First-principles data

Within r2SCAN+rVV10, a free-standing (101) film of 6 cation layers cut from tetragonal (P42/nmc) HfO2 (indexed on a 3.6 × 3.6 × 5.2 Å cell, bare, doped with 1 Ti for Hf per 45 Å² cell, dopants in the second cation layer) (remark: not checked against measurements; the doped film is only metastable) is found to have a site-averaged titanium effective coordination number of 4.8, an average bond length around titanium of 1.931 Å, an average Bader charge on the titanium atoms of 2.33 e and a mean bond-vector change far from the dopant atoms of 0.01 Å.